{"formula": "antifluorite disodium sulfide", "measured": "a = 6.53 Å (fluorite, X-ray diffraction), density = 1.856 g/cm³ (C1)", "xc": "DFT (PBEsol)", "unit-cell parameter a [Å]": 6.491, "mass per unit volume [g/cm³]": 1.896, "average nearest-neighbor distance ⟨dNN⟩ [Å]": 2.811, "mean nearest-neighbour (NN) distance of sulfur for a coordination number of 8 [Å]": 2.811}
{"formula": "BaScGeF", "sg": "P4/nmm", "xc": "r2SCAN meta-GGA", "unit-cell parameter a [Å]": 4.669, "unit-cell parameter c [Å]": 9.300, "mass per unit volume [g/cm³]": 4.487, "average nearest-neighbor distance ⟨dNN⟩ [Å]": 2.703, "shortest F–X distance (X in the first shell) [Å]": 2.686, "longest F bond length in the first coordination shell [Å]": 2.686}
{"formula": "ordered CdSe0.5Te0.5", "sg": "I-42d", "xc": "HSE06 hybrid DFT", "unit-cell parameter a [Å]": 6.354, "unit-cell parameter c [Å]": 12.69, "mass per unit volume [g/cm³]": 5.593, "average nearest-neighbor distance ⟨dNN⟩ [Å]": 2.713, "shortest Te–X distance (X in the first shell) [Å]": 2.831, "longest Te bond length in the first coordination shell [Å]": 2.831}
{"formula": "ordered Pt3Si0.5Ge1.5", "sg": "C2/m", "case": "under uniaxial strain of -0.8% in the [100] direction", "xc": "r2SCAN meta-GGA", "unit-cell parameter a [Å]": 12.20, "lattice parameter b [Å]": 3.383, "unit-cell parameter c [Å]": 7.667, "mass per unit volume [g/cm³]": 14.87, "average nearest-neighbor distance ⟨dNN⟩ [Å]": 2.556, "shortest Ge–X distance (X in the first shell) [Å]": 2.545}
{"formula": "MgCd3Zn2Se6", "sg": "P3m1", "case": "+0.8% isotropic strain within the (11-20) plane", "xc": "HSE06 hybrid DFT", "unit-cell parameter a [Å]": 4.229, "unit-cell parameter c [Å]": 20.94, "mass per unit volume [g/cm³]": 4.986, "average nearest-neighbor distance ⟨dNN⟩ [Å]": 2.567, "shortest Se–X distance (X in the first shell) [Å]": 2.480, "longest Se bond length in the first coordination shell [Å]": 2.669}
{"formula": "ordered CsGaBr0.5Cl2.5", "sg": "P1", "case": "-1% isotropic strain within the (001) plane", "xc": "DFT (PBEsol)", "unit-cell parameter a [Å]": 6.124, "lattice parameter b [Å]": 7.150, "unit-cell parameter c [Å]": 8.351, "mass per unit volume [g/cm³]": 3.254, "average nearest-neighbor distance ⟨dNN⟩ [Å]": 2.509, "shortest Cs–X distance (X in the first shell) [Å]": 3.488}
{"formula": "ordered K0.5Na0.5GeH3", "sg": "Pm", "xc": "r2SCAN meta-GGA", "unit-cell parameter a [Å]": 4.737, "lattice parameter b [Å]": 5.262, "unit-cell parameter c [Å]": 6.550, "mass per unit volume [g/cm³]": 2.270, "average nearest-neighbor distance ⟨dNN⟩ [Å]": 1.807, "interaxial angle β in the conventional cell [deg]": 107.0}
{"formula": "W2AgCuAl8", "sg": "P312", "xc": "r2SCAN meta-GGA", "unit-cell parameter a [Å]": 4.957, "unit-cell parameter c [Å]": 8.552, "mass per unit volume [g/cm³]": 6.887, "average nearest-neighbor distance ⟨dNN⟩ [Å]": 2.670}
{"formula": "SrAlInSnO6", "sg": "R3", "xc": "r2SCAN meta-GGA", "unit-cell parameter a [Å]": 5.361, "unit-cell parameter c [Å]": 14.68, "mass per unit volume [g/cm³]": 6.056, "average nearest-neighbor distance ⟨dNN⟩ [Å]": 2.022}
{"formula": "ordered ZnSn0.5Si0.5As2", "sg": "I-42m", "case": "at a pressure of 0.5 GPa", "xc": "HSE06 hybrid DFT", "unit-cell parameter a [Å]": 5.696, "unit-cell parameter c [Å]": 11.47, "mass per unit volume [g/cm³]": 5.151, "average nearest-neighbor distance ⟨dNN⟩ [Å]": 2.424, "shortest Zn–X distance (X in the first shell) [Å]": 2.451, "longest Zn bond length in the first coordination shell [Å]": 2.451}
{"formula": "ordered In0.5Ga0.5Se0.5Te0.5", "sg": "P3m1", "case": "-1% isotropic strain within the (0001) plane", "xc": "r2SCAN+D3(BJ)", "unit-cell parameter a [Å]": 4.000, "unit-cell parameter c [Å]": 17.12, "mass per unit volume [g/cm³]": 5.478, "average nearest-neighbor distance ⟨dNN⟩ [Å]": 2.620, "shortest Se–X distance (X in the first shell) [Å]": 2.542, "longest Se bond length in the first coordination shell [Å]": 2.640}
{"formula": "Cs2MgI2Cl2", "sg": "I4/mmm", "xc": "r2SCAN meta-GGA", "unit-cell parameter a [Å]": 5.316, "unit-cell parameter c [Å]": 18.55, "mass per unit volume [g/cm³]": 3.895, "average nearest-neighbor distance ⟨dNN⟩ [Å]": 2.994, "shortest Cl–X distance (X in the first shell) [Å]": 2.658, "longest Cl bond length in the first coordination shell [Å]": 2.658}
{"formula": "ordered Mg0.8Zn0.2Se", "sg": "R3m", "case": "under uniaxial strain of +1.5% in the [1-100] direction", "xc": "HSE06 hybrid DFT", "unit-cell parameter a [Å]": 4.211, "unit-cell parameter c [Å]": 51.04, "mass per unit volume [g/cm³]": 3.581, "average nearest-neighbor distance ⟨dNN⟩ [Å]": 2.545, "shortest Mg–X distance (X in the first shell) [Å]": 2.563, "longest Mg bond length in the first coordination shell [Å]": 2.583}
{"formula": "CaAg2Sn2", "sg": "Fmmm", "xc": "r2SCAN meta-GGA", "unit-cell parameter a [Å]": 6.415, "lattice parameter b [Å]": 6.403, "unit-cell parameter c [Å]": 11.92, "mass per unit volume [g/cm³]": 6.688, "average nearest-neighbor distance ⟨dNN⟩ [Å]": 2.913, "mean nearest-neighbour (NN) distance of calcium for a coordination number of 16 [Å]": 3.617}
{"formula": "CuInSSe", "sg": "I212121", "xc": "r2SCAN meta-GGA", "unit-cell parameter a [Å]": 5.653, "lattice parameter b [Å]": 5.662, "unit-cell parameter c [Å]": 11.41, "mass per unit volume [g/cm³]": 5.263, "average nearest-neighbor distance ⟨dNN⟩ [Å]": 2.386, "shortest In–X distance (X in the first shell) [Å]": 2.517}
{"formula": "SiC (silicon carbide)", "sg": "Cmmm", "case": "-0.8% isotropic strain within the (001) plane", "measured": "unstrained SiC (phase not stated): density = 3.22 g/cm³ (whisker)", "xc": "r2SCAN+D3(BJ)", "unit-cell parameter a [Å]": 3.760, "lattice parameter b [Å]": 9.549, "unit-cell parameter c [Å]": 3.147, "mass per unit volume [g/cm³]": 2.357, "average nearest-neighbor distance ⟨dNN⟩ [Å]": 1.617, "shortest C–X distance (X in the first shell) [Å]": 1.367}